Computed values

compound & case & method & remark & result \\
\hline
amorphous InGaZnO4 & Zn atom (bonded to 5 O; 3.95 Å from the defect) at interstitial H (charge -1; as a hydroxyl; nearest metals Ga at 2.7 Å, In at 2.8 Å, In at 2.8 Å, Zn at 2.9 Å and In at 2.9 Å) & r²SCAN & not checked against measurements; a learned potential made the glass; it may ionize in a larger cell; metals trap two of the electrons, and in HSE06 such forms are almost never as stable as charge +1; without the cell's charged background, about 0.2 eV higher per unit of positive charge; with the core hole its sign may differ & Zn 1s BE shift (initial state only) vs. mean Zn BE of the defect-free film 0.20 eV; Zn 1s BE shift (initial state only, same atom, defective minus pristine) -0.07 eV \\
bare TiN(100) surface & bis(ethylcyclopentadienyl)ruthenium adsorbed on a full inhibitor layer of pyridine (bound by pyridine → C5H4N* + ½ H2; 4.5 per nm²), 1.78 nm² cell & r2SCAN+rVV10 & not checked against measurements & adsorption energy of the intact molecule, negative when bound -0.70 eV \\
AlB2-type Ga$_{2}$Ba & - & RPBE + Boltzmann transport with electron-phonon scattering & the same calculation in r2SCAN missed its lab check on Hall coefficients for a constant mean free path; so anisotropic that a polycrystal's value can lie far from the mean; the functionals disagree on the Hall coefficient's sign & normal Hall coefficient at 295 K (low field along a, negative for n-type conduction) -18.3 ×10⁻¹⁰ m³/C; weak-field ordinary Hall constant at 295 K for a c-axis field (positive if hole-like) 24.8 ×10⁻¹⁰ m³/C; ordinary ⟨R$_{H}$⟩ (295 K, B → 0, orientation average) -3.94 ×10⁻¹⁰ m³/C; lattice-scattering-limited Hall mobility at 295 K based on averages over directions 4.0 cm² V⁻¹ s⁻¹ \\
Pca2_1 Hf$_{0.5}$Zr$_{0.5}$O$_{2}$ (110) slab in vacuum (6 cation layers) & polar axis c, Hf and Zr in alternate planes, bare & r2SCAN+rVV10 & not checked against measurements; the k-mesh can miss a band edge & bulk-referenced electron affinity (average of the two surfaces) 1.58 eV \\